gas-phase dissociative ionization e⁻ + Ni(vtms)(CO)3 → Ni(vtms)(CO)2 + CO⁺ + 2 e⁻, vtms: vinyltrimethylsilane by r2SCAN-D4//ωB97X-D3(BJ) (remark: not checked against measurements) -> reaction threshold energy from thermochemistry at 0 K 14.77 eV